DFT results

tetragonal Mn<sub>8</sub>Ir (space group I4/mmm, #139)
functional: optB88-vdW
remark: not the ground state; doubtful
density of states within about 0.2 eV of the Fermi level: 1.457 states/eV per atom

rhombohedral Cu<sub>3</sub>Pt<sub>4</sub> (space group R3, #146)
functional: HSE06 hybrid DFT
density of states within about 0.2 eV of the Fermi level: 0.414 states/eV per atom

tetragonal Ti<sub>2</sub>Sr<sub>2</sub>P<sub>2</sub>OF<sub>2</sub> (space group I4/mmm, #139)
functional: DFT-LDA
density of states within about 0.2 eV of the Fermi level: 0.434 states/eV per atom

tetragonal AgTi (space group I4<sub>1</sub>/amd, #141)
functional: HSE06 hybrid DFT
density of states within about 0.2 eV of the Fermi level: 0.432 states/eV per atom
spin polarisation near the Fermi level: -9.41 %
largest spin moment on one atom: 1.597 μB